Relaxed structures from a DFT study of In on Al's site near the interface of amorphous Al2O3 on amorphous In3GaZn2O8

They can include metastable forms and reference structures, such as a clean host or a free molecule. Learned potentials proposed many of the starting structures, and made any amorphous part.

A periodic cell (Al51Ga10In31O158Zn20), relaxed in r2SCAN:
270
Lattice="11 0 0 0 11 0 0 0 26.1985" pbc="T T T"
In 8.323 3.425 0.278
O 7.5 9.376 0.272
O 10.906 10.448 0.527
In 2.45 3.719 0.637
O 5.572 6.96 0.592
Zn 3.764 0.298 0.972
O 9.231 5.103 1.03
Zn 7.224 0.198 1.096
O 5.878 3.096 1.139
Ga 5.706 5.098 1.083
O 1.323 7.703 1.107
In 9.401 9.088 1.086
In 3.493 7.364 1.159
O 3.812 5.13 1.446
Zn 0.005 2.474 1.596
In 0.01 6.072 1.575
Zn 1.314 9.719 1.61
O 9.134 2.174 1.699
O 3.252 9.556 1.744
O 3.253 2.093 1.999
O 0.961 4.095 2.212
O 5.652 0.142 2.266
O 9.366 7.464 2.437
O 0.801 0.931 2.602
O 8.642 10.547 2.57
Zn 8.395 5.663 2.695
In 5.255 2.131 2.839
O 6.481 5.54 2.792
O 3.944 7.199 3.223
Ga 10.259 0.135 3.337
Zn 4.078 5.154 3.442
Ga 2.286 1.55 3.508
Zn 8.79 2.712 3.526
In 4.199 9.436 3.603
O 0.118 9.469 3.558
O 0.511 6.546 3.681
O 7.082 1.917 3.933
O 9.405 4.475 4.014
Ga 10.114 7.785 4.147
O 6.101 8.927 4.162
O 3.5 0.37 4.297
O 4.678 3.533 4.28
In 0.606 4.436 4.334
Zn 2.275 7.12 4.325
In 7.219 10.678 4.253
O 9.912 1.438 4.565
In 6.37 6.877 4.561
O 2.596 5.285 4.836
O 1.721 2.607 4.911
O 8.484 7.137 5.041
O 2.877 8.729 5.226
Zn 1.094 9.542 5.279
In 6.289 2.86 5.659
O 6.818 4.988 5.7
O 8.748 10.128 5.666
O 10.808 8.134 5.914
O 6.268 0.489 6.005
Zn 4.239 0.503 6.077
In 8.921 5 6.066
In 3.136 3.898 6.197
O 0.06 4.853 6.319
O 5.131 6.953 6.273
In 9.179 1.019 6.483
Zn 1.183 1.589 6.545
O 4.481 2.368 6.64
O 8.123 2.933 6.735
O 1.169 10.657 6.816
In 8.837 8.398 6.903
Zn 0.359 6.586 7.051
In 3.851 8.265 7.136
Zn 5.842 5.501 7.328
O 10.613 1.974 7.531
O 4.261 10.302 7.627
O 2.104 2.862 7.74
O 9.34 6.432 7.669
O 1.77 7.759 7.863
O 7.122 8.741 8.043
In 6.407 10.764 8.015
O 4.158 4.74 8.085
Ga 0.919 9.472 8.175
O 8.343 0.551 8.383
In 3.98 2.577 8.718
In 7.777 2.774 8.842
O 10.168 9.167 8.783
O 5.938 1.728 8.899
O 6.82 4.829 8.919
In 0.378 3.053 9.094
Zn 8.618 5.611 9.269
O 4.34 8.054 9.262
O 9.439 3.862 9.686
Zn 2.294 7.519 9.811
O 1.786 9.684 9.809
In 3.921 10.131 9.871
O 3.241 1.106 10.008
In 6.551 8.206 9.983
In 4.841 5.211 10.064
In 9.277 0.082 10.159
O 6.039 10.256 10.214
Ga 10.171 8.064 10.333
O 10.836 1.386 10.393
O 1.86 3.742 10.379
O 8.512 7.223 10.416
Zn 1.47 0.459 10.648
O 0.547 6.921 10.608
O 4.646 3.257 10.724
Zn 5.963 1.622 10.902
O 7.955 1.669 10.864
O 3.219 6.322 11.063
O 6.02 6.507 11.175
O 9.879 9.534 11.508
Ga 3.014 2.743 11.565
In 9.251 2.953 11.821
In 1.458 5.319 11.821
O 3.721 9.555 12.007
Zn 7.901 6.387 12.137
O 2.1 1.286 12.316
In 4.484 7.502 12.304
O 10.857 4.035 12.373
O 7.949 4.526 12.544
O 6.256 8.609 12.644
O 5.295 1.258 12.674
O 2.911 4.08 12.843
Zn 5.524 10.378 12.768
O 10.01 1.418 13.275
Ga 9.942 8.982 13.286
O 8.718 7.587 13.476
Ga 0.823 1.454 13.58
O 0.644 8.408 13.727
In 2.461 9.521 13.652
O 0.936 5.688 14.002
O 3.407 7.575 14.015
Al 10.966 4.256 14.094
Ga 5.905 2.087 14.169
O 5.699 3.933 14.219
Al 7.555 4.244 14.243
Zn 3.868 4.522 14.345
O 7.712 2.441 14.451
In 7.154 8.54 14.553
O 6.385 10.493 14.649
O 1.3 10.992 14.594
O 0.934 2.917 14.691
O 9.432 9.944 14.803
O 9.444 4.548 14.921
Al 0.776 7.113 14.937
In 9.14 1.091 15.19
O 7.298 5.744 15.313
O 3.046 9.427 15.729
O 10.225 7.279 15.847
O 5.27 1.605 15.895
O 4.075 5.804 15.895
Al 8.999 5.975 15.906
Al 3.657 7.683 15.852
O 5.636 7.731 15.914
O 3.033 3.55 16.244
O 1.935 6.899 16.225
Al 6.173 0.103 16.27
Al 9.779 8.99 16.301
Al 1.807 10.568 16.285
Al 1.223 2.659 16.429
Al 5.804 5.902 16.363
O 10.397 2.081 16.648
O 8.089 8.518 16.6
Al 2.41 5.207 16.677
O 7.854 0.42 16.796
O 2.072 1.194 16.884
Al 4.579 2.913 16.908
O 0.273 9.782 16.967
O 0.673 4.29 17.072
O 5.777 4.22 17.185
O 5.492 9.905 17.373
Al 9.796 3.546 17.459
O 8.913 5.136 17.467
Al 6.547 8.341 17.462
O 3.868 7.829 17.828
O 8.064 2.878 17.871
O 6.659 6.467 17.929
Al 7.301 4.471 18.078
O 2.583 10.329 18.256
Al 7.969 1.215 18.376
O 4.264 2.081 18.413
O 2.557 5.329 18.433
Al 4.097 9.476 18.359
Al 2.62 1.208 18.695
Al 0.818 9.671 18.714
O 1.455 2.56 18.911
Al 2.694 7.018 18.858
Al 1.092 4.387 19.055
O 1.31 8.029 19.094
O 6.508 0.608 19.177
O 10.226 3.494 19.245
O 6.853 8.625 19.215
O 10.149 9.115 19.318
O 9.355 0.929 19.447
O 0.002 5.775 19.405
Al 7.255 6.904 19.641
O 0.721 0.158 19.74
Al 10.943 1.851 19.672
O 7.527 4.796 19.824
Al 5.131 1.591 19.922
Al 10.684 7.466 19.9
Al 9.43 5.072 20
O 8.938 6.853 20.086
O 4.565 9.444 20.154
Al 6.453 10.055 20.323
O 3.423 0.936 20.366
O 3.428 6.9 20.444
Al 9.614 10.404 20.364
O 5.973 6.489 20.802
O 5.962 2.921 20.859
O 1.751 4.408 20.857
O 8.057 10.217 21.109
Al 6.143 4.732 21.198
Al 4.844 7.834 21.225
O 5.631 0.474 21.419
O 0.502 1.903 21.416
Al 2.963 5.556 21.468
Al 3.829 10.584 21.488
O 0.267 7.394 21.585
O 2.161 9.819 21.648
Al 0.992 0.182 21.702
O 9.769 4.65 21.701
O 4.417 4.686 21.929
O 6.206 8.816 21.934
O 10.474 10.337 21.905
Al 1.461 3.167 22.095
Al 6.361 1.884 22.267
Al 1.798 8.119 22.427
Al 0.204 5.733 22.466
O 3.733 8.051 22.639
Al 7.652 9.461 22.64
O 7.202 4.768 22.743
O 8.081 2.092 22.777
O 1.996 6.247 22.781
O 2.953 2.736 22.897
Al 8.741 3.812 22.885
O 0.671 4.086 23.308
O 4.074 10.785 23.257
O 9.048 8.808 23.515
Al 4.223 3.876 23.553
Al 10.583 9.896 23.611
O 1.048 0.375 23.653
O 5.579 2.635 23.685
O 7.042 10.779 23.739
O 10.223 6.014 23.926
O 0.838 8.58 23.973
O 4.897 5.794 24.126
Al 6.623 5.53 24.244
Al 4.165 7.424 24.206
Al 8.253 1.029 24.254
In 2.982 1.206 24.299
Al 5.381 10.454 24.358
Al 9.256 7.325 24.468
O 9.782 0.275 24.589
O 9.282 3.637 24.568
O 7.526 6.969 24.779
O 5.319 8.739 24.812
Al 10.944 4.295 24.872
O 3.871 3.277 25.306
O 2.872 7.438 25.339
Al 0.424 0.728 25.472
Al 1.054 7.418 25.457
O 4.958 0.704 25.591
Al 5.633 2.485 25.581
O 6.629 4.45 25.616
O 7.386 1.637 25.686
O 0.49 2.658 25.83
O 0.959 5.431 25.87
O 10.207 7.711 25.883
Al 6.559 8.051 25.877
O 2.148 0.599 26.046

A periodic cell (Al51Ga10In31O158Zn20), relaxed in HSE06:
270
Lattice="11 0 0 0 11 0 0 0 26.1985" pbc="T T T"
O 0.232 9.942 0.205
In 8.287 3.45 0.289
O 7.56 9.428 0.282
O 5.511 7.083 0.636
In 2.544 3.647 0.769
Zn 3.757 0.195 0.888
Zn 7.473 0.326 1.111
O 5.925 3.116 1.095
O 9.275 5.002 1.141
Ga 5.734 5.199 1.084
In 9.416 8.972 1.061
In 3.429 7.361 1.155
O 1.272 7.662 1.173
In 0.083 5.939 1.425
O 3.852 5.135 1.457
O 9.06 2.056 1.64
Zn 10.984 2.24 1.571
O 3.283 9.533 1.809
Zn 1.33 9.737 1.894
O 3.313 1.939 1.99
O 5.918 0.127 2.329
O 0.991 3.77 2.308
O 9.432 7.397 2.398
O 8.818 10.442 2.549
O 0.83 0.683 2.605
In 5.362 2.084 2.768
O 6.51 5.586 2.789
Zn 8.446 5.624 2.763
O 3.893 7.147 3.21
Ga 2.321 1.441 3.503
Zn 8.86 2.629 3.489
Zn 4.134 5.1 3.462
O 0.538 6.378 3.606
O 0.208 9.342 3.626
Ga 10.282 10.973 3.552
In 4.185 9.3 3.671
O 7.155 1.895 3.964
O 9.413 4.383 4.055
Ga 10.189 7.641 4.101
O 4.748 3.439 4.202
O 6.103 8.874 4.198
In 7.198 10.646 4.181
O 3.494 0.232 4.321
In 0.617 4.305 4.327
Zn 2.264 6.983 4.326
O 10.011 1.422 4.593
In 6.42 6.841 4.597
O 2.632 5.156 4.836
O 1.766 2.477 4.923
O 8.525 7.078 4.992
O 2.877 8.581 5.266
Zn 1.139 9.416 5.382
In 6.3 2.837 5.626
O 8.825 10.133 5.555
O 6.848 4.947 5.703
O 10.82 8.014 5.885
O 6.33 0.447 6.007
Zn 4.304 0.463 6.064
In 8.951 4.909 6.079
In 3.095 3.819 6.249
O 0.099 4.793 6.299
O 5.146 6.889 6.268
In 9.151 1.009 6.482
Zn 1.168 1.518 6.569
O 4.508 2.343 6.631
O 8.099 2.897 6.763
In 8.879 8.355 6.822
O 1.142 10.589 6.864
Zn 0.358 6.512 7.083
In 3.868 8.19 7.143
Zn 5.844 5.428 7.325
O 10.59 1.998 7.497
O 9.332 6.364 7.64
O 4.309 10.225 7.599
O 2.117 2.77 7.785
O 1.768 7.705 7.881
O 7.173 8.702 7.938
In 6.438 10.721 8.011
O 4.153 4.677 8.093
Ga 0.925 9.418 8.232
O 8.362 0.517 8.4
In 4.009 2.508 8.722
O 10.175 9.093 8.771
O 5.959 1.687 8.94
In 7.776 2.75 8.859
O 6.809 4.797 8.936
In 0.361 2.983 9.116
O 4.38 7.972 9.219
Zn 8.623 5.567 9.264
O 9.433 3.816 9.715
Zn 2.239 7.495 9.835
In 6.554 8.107 9.839
O 1.832 9.61 9.834
In 3.972 10.053 9.848
O 3.308 1.005 9.965
In 4.786 5.216 10.057
O 6.085 10.129 10.15
In 9.266 0.095 10.201
O 10.905 1.274 10.325
Ga 10.122 8.05 10.341
O 1.785 3.776 10.4
O 8.481 7.184 10.402
O 0.491 6.909 10.645
Zn 1.563 0.427 10.657
O 4.585 3.26 10.717
Zn 5.944 1.655 10.933
O 7.968 1.684 10.893
O 3.186 6.33 11.068
O 5.979 6.518 11.146
O 9.823 9.52 11.509
Ga 2.958 2.847 11.588
In 9.192 2.998 11.898
In 1.391 5.349 11.858
O 3.724 9.555 12.009
Zn 7.835 6.448 12.167
O 2.104 1.366 12.297
In 4.469 7.503 12.301
O 10.826 4.029 12.44
O 7.937 4.581 12.606
O 5.347 1.244 12.697
O 6.208 8.57 12.744
Zn 5.511 10.357 12.818
O 2.894 4.169 12.857
O 10.027 1.442 13.292
Ga 9.92 9.003 13.302
O 8.69 7.625 13.505
Ga 0.845 1.494 13.592
O 0.624 8.432 13.731
In 2.459 9.499 13.655
O 0.878 5.721 14.01
O 3.393 7.579 14.011
Ga 5.922 2.08 14.201
O 5.689 3.923 14.244
Al 10.953 4.266 14.163
Al 7.526 4.264 14.292
O 7.727 2.462 14.444
Zn 3.858 4.507 14.391
O 1.349 0.012 14.561
In 7.139 8.572 14.599
O 0.945 2.933 14.73
O 6.394 10.533 14.682
O 9.435 9.985 14.814
Al 0.753 7.143 14.948
O 9.435 4.551 15.018
In 9.159 1.13 15.206
O 7.281 5.758 15.353
O 3.061 9.447 15.713
O 5.281 1.64 15.929
O 4.063 5.839 15.906
Al 8.977 6.024 15.94
O 10.208 7.317 15.856
Al 3.646 7.704 15.851
O 5.628 7.757 15.936
O 1.926 6.94 16.217
Al 6.186 0.142 16.301
O 3.035 3.591 16.261
Al 9.779 9.029 16.305
Al 1.828 10.595 16.267
Al 5.778 5.938 16.396
Al 1.226 2.701 16.494
O 8.086 8.554 16.614
O 10.387 2.134 16.663
Al 2.392 5.25 16.683
O 7.866 0.477 16.804
O 2.062 1.213 16.878
Al 4.566 2.942 16.944
O 0.287 9.809 16.942
O 0.663 4.375 17.019
O 5.752 4.264 17.222
Al 9.785 3.633 17.405
O 5.502 9.935 17.381
O 8.901 5.223 17.518
Al 6.539 8.371 17.478
O 8.054 2.961 17.85
O 3.859 7.858 17.837
O 6.637 6.513 17.948
Al 7.28 4.539 18.104
O 2.601 10.352 18.223
Al 4.1 9.506 18.345
Al 7.96 1.303 18.363
O 4.225 2.11 18.434
O 2.543 5.388 18.431
Al 2.557 1.22 18.72
Al 0.834 9.736 18.69
O 1.447 2.655 18.808
Al 2.676 7.069 18.872
Al 1.081 4.462 19.052
O 1.306 8.098 19.113
O 6.494 0.7 19.159
O 10.233 3.573 19.18
O 6.825 8.675 19.226
O 10.161 9.204 19.296
O 9.359 0.994 19.411
O 0.013 5.861 19.387
O 0.81 0.286 19.624
Al 10.941 1.936 19.604
Al 7.237 6.953 19.657
O 7.505 4.884 19.843
Al 5.105 1.677 19.945
Al 9.43 5.143 19.933
Al 10.673 7.54 19.894
O 8.934 6.926 20.039
O 4.544 9.518 20.143
Al 6.408 10.14 20.292
Al 9.547 10.471 20.308
O 3.389 1.012 20.4
O 3.398 6.953 20.466
O 1.76 4.465 20.85
O 5.961 6.577 20.834
O 5.918 3.032 20.876
O 8.016 10.259 21.073
Al 4.801 7.896 21.242
O 0.52 1.99 21.324
Al 6.136 4.825 21.253
O 5.644 0.584 21.406
Al 2.926 5.626 21.517
Al 3.814 10.646 21.477
O 9.815 4.668 21.587
O 0.192 7.494 21.603
O 2.143 9.877 21.607
Al 1.016 0.285 21.657
O 10.459 10.474 21.803
O 6.114 8.926 21.95
O 4.414 4.82 22.015
Al 1.408 3.252 22.088
Al 6.404 2.009 22.269
Al 1.743 8.191 22.402
Al 0.095 5.798 22.476
Al 7.568 9.551 22.61
O 3.667 8.091 22.656
O 8.097 2.26 22.784
O 7.171 4.909 22.815
O 1.881 6.31 22.783
O 2.898 2.913 22.947
Al 8.86 4.189 23.018
O 4.091 10.864 23.229
O 0.553 4.11 23.328
O 8.959 8.816 23.407
Al 10.4 9.896 23.436
O 1.116 0.575 23.516
Al 4.206 3.967 23.61
O 9.723 5.928 23.645
O 5.561 2.712 23.7
O 7.068 10.883 23.712
O 0.759 8.816 23.882
Al 8.329 1.174 24.197
In 3.023 1.308 24.241
Al 6.531 5.671 24.291
O 4.785 5.91 24.256
Al 4.062 7.571 24.268
Al 5.407 10.54 24.32
Al 9.144 7.339 24.393
O 9.799 0.22 24.531
O 9.343 3.524 24.647
O 7.43 7.11 24.81
O 5.283 8.849 24.829
Al 0.083 3.789 24.97
Al 0.546 0.513 25.295
O 3.881 3.249 25.35
O 2.738 7.801 25.375
O 4.997 0.717 25.604
O 7.409 1.689 25.639
Al 5.632 2.453 25.574
Al 0.963 8.304 25.63
O 6.676 4.635 25.682
O 0.422 2.244 25.828
O 10.207 7.639 25.753
O 2.249 0.411 25.885
Al 6.503 8.176 25.919
O 1.023 4.852 26.029

A periodic cell (Al51Ga10In31O158Zn20, charge -1, net moment 1 μB), relaxed in HSE06:
270
Lattice="11 0 0 0 11 0 0 0 26.1985" pbc="T T T"
O 0.239 9.945 0.191
In 8.283 3.458 0.285
O 7.561 9.427 0.27
O 5.498 7.075 0.612
In 2.537 3.645 0.769
Zn 3.776 0.197 0.897
Zn 7.482 0.339 1.115
O 5.92 3.122 1.092
O 9.261 5.027 1.107
Ga 5.723 5.191 1.078
In 9.416 8.973 1.062
In 3.417 7.361 1.154
O 1.261 7.654 1.16
O 3.841 5.137 1.448
In 0.089 5.918 1.438
O 9.047 2.061 1.63
Zn 10.976 2.226 1.576
O 3.276 9.53 1.8
Zn 1.325 9.744 1.896
O 3.297 1.946 1.986
O 5.896 0.14 2.285
O 0.965 3.785 2.292
O 9.429 7.398 2.394
O 8.815 10.448 2.535
O 0.817 0.679 2.606
Zn 8.441 5.63 2.75
In 5.35 2.088 2.767
O 6.506 5.586 2.769
O 3.879 7.146 3.204
Ga 2.312 1.433 3.504
Zn 8.848 2.632 3.486
Zn 4.131 5.109 3.462
O 0.533 6.373 3.603
O 0.205 9.336 3.62
Ga 10.264 10.961 3.577
In 4.172 9.294 3.674
O 7.145 1.887 3.954
O 9.404 4.39 4.038
Ga 10.188 7.637 4.101
O 4.747 3.447 4.196
O 6.104 8.871 4.16
In 7.186 10.646 4.175
O 3.496 0.233 4.312
In 0.609 4.297 4.329
Zn 2.256 6.982 4.34
O 10.012 1.44 4.584
In 6.418 6.842 4.594
O 2.622 5.153 4.827
O 1.763 2.478 4.918
O 8.525 7.08 4.99
O 2.875 8.58 5.271
Zn 1.136 9.415 5.385
O 8.847 10.14 5.518
In 6.296 2.837 5.624
O 6.84 4.949 5.697
O 10.822 8.01 5.884
O 6.325 0.437 6.002
Zn 4.298 0.461 6.064
In 8.944 4.917 6.073
In 3.096 3.83 6.252
O 0.088 4.79 6.299
O 5.15 6.904 6.272
In 9.149 1.016 6.473
Zn 1.175 1.516 6.57
O 4.503 2.341 6.626
O 8.102 2.902 6.753
In 8.877 8.363 6.817
O 1.147 10.586 6.867
Zn 0.353 6.509 7.093
In 3.864 8.194 7.159
Zn 5.847 5.44 7.326
O 10.595 1.976 7.507
O 9.332 6.374 7.64
O 4.3 10.236 7.615
O 2.115 2.775 7.785
O 1.761 7.704 7.898
O 7.177 8.715 7.944
In 6.432 10.729 8.018
O 4.156 4.679 8.093
Ga 0.925 9.419 8.24
O 8.357 0.527 8.39
In 4.01 2.514 8.721
O 10.173 9.11 8.794
O 5.955 1.69 8.939
In 7.779 2.752 8.854
O 6.814 4.798 8.938
In 0.363 2.988 9.11
O 4.375 7.981 9.243
Zn 8.625 5.575 9.261
O 9.441 3.825 9.719
Zn 2.249 7.492 9.847
In 6.559 8.115 9.85
O 1.827 9.625 9.846
In 3.964 10.073 9.857
O 3.288 1.035 9.991
In 4.803 5.219 10.058
In 9.263 0.08 10.189
O 6.079 10.14 10.174
O 10.877 1.302 10.36
O 1.787 3.761 10.41
O 8.492 7.181 10.417
Ga 10.134 8.048 10.355
Zn 1.533 0.432 10.662
O 4.6 3.264 10.725
O 0.506 6.91 10.672
Zn 5.957 1.674 10.938
O 7.97 1.686 10.893
O 3.195 6.319 11.085
O 5.994 6.513 11.169
O 9.841 9.515 11.529
Ga 2.969 2.814 11.575
In 9.224 2.991 11.873
In 1.406 5.332 11.865
O 3.727 9.557 12.02
Zn 7.845 6.429 12.171
O 2.102 1.344 12.313
In 4.476 7.508 12.3
O 10.83 4.039 12.466
O 7.968 4.566 12.636
O 5.348 1.249 12.702
O 6.216 8.578 12.75
Zn 5.526 10.363 12.789
O 2.892 4.13 12.862
O 10.031 1.45 13.312
Ga 9.927 8.985 13.309
O 8.696 7.605 13.529
Ga 0.849 1.488 13.604
In 2.46 9.498 13.655
O 0.63 8.42 13.755
O 3.4 7.579 14.016
O 0.906 5.701 14.053
Ga 5.925 2.067 14.21
Al 10.964 4.257 14.189
O 5.694 3.913 14.259
Al 7.53 4.245 14.309
Zn 3.864 4.501 14.377
O 7.724 2.451 14.486
O 1.341 0 14.572
In 7.147 8.582 14.597
O 6.405 10.542 14.686
O 0.951 2.918 14.752
O 9.435 9.973 14.821
Al 0.764 7.135 14.967
O 9.46 4.527 15.084
In 9.169 1.121 15.214
O 7.291 5.736 15.373
O 3.07 9.446 15.721
Al 3.654 7.702 15.848
O 5.282 1.634 15.943
O 4.066 5.831 15.9
O 10.219 7.309 15.878
O 5.635 7.75 15.934
Al 8.981 6.026 15.96
O 1.938 6.945 16.239
Al 6.195 0.14 16.306
O 3.036 3.585 16.273
Al 9.783 9.022 16.31
Al 1.831 10.587 16.268
Al 5.779 5.931 16.395
Al 1.235 2.693 16.514
O 8.092 8.539 16.621
O 10.395 2.121 16.685
Al 2.399 5.247 16.679
O 7.876 0.465 16.814
O 2.072 1.201 16.884
Al 4.566 2.937 16.949
O 0.29 9.804 16.948
O 0.668 4.377 17.023
O 5.747 4.262 17.234
Al 9.788 3.642 17.38
O 5.508 9.931 17.381
O 8.905 5.235 17.548
Al 6.54 8.364 17.476
O 8.055 2.964 17.839
O 3.871 7.853 17.839
O 6.633 6.51 17.951
Al 7.279 4.539 18.106
O 2.605 10.343 18.232
Al 4.105 9.502 18.342
Al 7.964 1.308 18.362
O 4.223 2.105 18.439
O 2.549 5.385 18.43
Al 2.556 1.212 18.724
Al 0.837 9.735 18.693
O 1.451 2.654 18.795
Al 2.676 7.067 18.862
Al 1.08 4.463 19.042
O 1.307 8.097 19.111
O 6.496 0.702 19.155
O 10.235 3.575 19.167
O 6.825 8.673 19.224
O 10.164 9.207 19.301
O 9.358 0.999 19.416
O 0.018 5.864 19.384
O 0.811 0.29 19.615
Al 10.94 1.939 19.591
Al 7.236 6.952 19.656
O 7.5 4.883 19.843
Al 5.104 1.674 19.945
Al 9.431 5.144 19.912
Al 10.672 7.541 19.892
O 8.934 6.926 20.03
O 4.545 9.519 20.141
Al 6.408 10.14 20.288
Al 9.549 10.475 20.31
O 3.387 1.013 20.404
O 3.396 6.955 20.46
O 1.759 4.46 20.841
O 5.959 6.578 20.831
O 5.917 3.03 20.869
O 8.016 10.259 21.069
Al 6.133 4.824 21.246
Al 4.798 7.896 21.238
O 0.519 1.993 21.313
O 5.646 0.583 21.4
Al 2.922 5.624 21.505
Al 3.812 10.643 21.477
O 9.812 4.673 21.572
O 0.186 7.498 21.601
O 2.139 9.877 21.601
Al 1.017 0.291 21.664
O 10.461 10.479 21.805
O 6.113 8.926 21.944
O 4.411 4.819 22
Al 1.405 3.252 22.084
Al 6.404 2.009 22.264
Al 1.74 8.193 22.399
Al 0.089 5.798 22.468
Al 7.563 9.556 22.607
O 3.664 8.094 22.651
O 8.098 2.262 22.769
O 7.169 4.911 22.804
O 1.877 6.309 22.77
O 2.895 2.919 22.941
Al 8.859 4.194 23.007
O 4.092 10.865 23.225
O 0.543 4.11 23.319
O 8.95 8.812 23.397
Al 10.39 9.89 23.434
O 1.129 0.59 23.512
Al 4.202 3.975 23.602
O 9.714 5.929 23.633
O 5.556 2.718 23.684
O 7.069 10.892 23.703
O 0.758 8.821 23.874
Al 8.336 1.186 24.19
In 3.038 1.32 24.247
O 4.779 5.915 24.235
Al 6.524 5.669 24.28
Al 4.062 7.579 24.267
Al 5.409 10.55 24.319
Al 9.134 7.337 24.389
O 9.802 0.223 24.517
O 9.338 3.52 24.633
O 7.423 7.104 24.804
O 5.286 8.856 24.821
Al 0.079 3.783 24.965
Al 0.558 0.513 25.291
O 3.881 3.263 25.339
O 2.735 7.807 25.365
O 4.994 0.736 25.587
O 7.408 1.7 25.624
Al 5.638 2.475 25.565
Al 0.957 8.305 25.627
O 6.652 4.613 25.655
O 10.199 7.655 25.735
O 0.411 2.239 25.824
O 2.26 0.421 25.886
Al 6.5 8.177 25.916
O 1.021 4.849 26.014
